Calculated properties

## matlockite-type PbFBr, nanosheet, number of layers: 2
rev-vdW-DF2 results
ionization energy: 7.2 eV

## orthorhombic Al4GaP5 (100) [Imm2], 3.9 Å thick film
revPBE+D3(BJ) results
ionization energy: 5.9 eV